First-principles data

1. InAl5P4As2 (space group Cm): PBEsol density 3.287 g/cm³, mean distance to the nearest neighbour 2.400 Å, lattice constant a 14.69 Å, lattice constant b 3.960 Å, lattice constant c 9.440 Å, β of the conventional cell 105.6 °
2. NaSbTe2 (space group P3m1), (11-20) facet, 13.0 Å slab: r2SCAN (remark: doubtful: the cells may differ in a second way, such as a distortion that only some of them made, so their differences needn't come from the stated change) ionization energy 5.23 eV
3. ordered Ga0.25Al0.75P0.75As0.25 (space group R3m), (11-20) facet, 7.8 Å slab: LDA electron affinity 4.56 eV
4. VCoTe4 (space group P-6m2), W replacing vanadium (W_V), site fraction 1/4: rev-vdW-DF2 substitution energy 0.92 eV
5. ordered Zr0.5Ti0.5Ge (space group P-6m2): LDA (remark: doubtful: it includes the strain energy of another functional's geometry) energy of formation -0.66 eV/atom
6. barium tetrafluorostannate, neutral vacant Sn site (VSn) in a sheet, supercell size: 24 atoms: PBEsol height between the outermost atoms 8.043 Å, mean outward shift of the defect site's first shell of neighbours 0.187 Å, largest shift of a host atom 0.501 Å
7. CrAgSeTe (space group R3m), (11-20) facet, 4.3 Å slab: PBEsol electron affinity 5.19 eV
8. AuPtTi2 (space group P4/mmm): PBE (remark: doubtful: it includes the strain energy of another functional's geometry) energy of formation -0.61 eV/atom